With DFT-r2SCAN, we obtain for InNi3N(100) surface [Pm-3m] (remark: on the NiIn side of (100), next to Ni) an energy barrier for H2 dissociation from the molecularly adsorbed state (r²SCAN) of 0.58 eV, a r²SCAN barrier height E_b for dissociative chemisorption of gaseous H2 of 0.25 eV, an E_ads(dissociated H2, adjacent fragments, r2SCAN) of -0.82 eV and a r2SCAN transition-state energy for H2 dissociation of 0.25 eV. With DFT-r2SCAN, we obtain for interstitial Br in Ti6GaC [R-3] (remark: with the framework broken) a Br binding energy (one added atom) of -1.61 eV. Calculations on Ca8Mg8SiO32As7F8 [C2] with r²SCANh (remark: the magnetic order is undecided) yield a total magnetic moment per atom of 0.02 μB/atom. Calculations on PtFe3 [Fm-3m] with DFT-r2SCAN yield a mean E_vac for a set of vacancies of 1.19 eV. Calculations on 2H delafossite silver indium oxide with DFT-r2SCAN yield a heat of formation of -1.24 eV/atom. With DFT-r2SCAN, we obtain for an isolated Tb impurity in Zr3C [R-3m] a Tb solution energy E_sol of 0.22 eV, an E_sol(Tb) at the solubility limit of 0.22 eV and a volume change per Tb solute atom of 5.2 Å^3. Calculations on La8P4Se3 [C2/m] with r²SCAN+rVV10 yield a heat of formation of -1.91 eV/atom. With rev-vdW-DF2, we obtain for calcium monocarbide [C2/m] a total magnetic moment per atom of 0.00 μB/atom.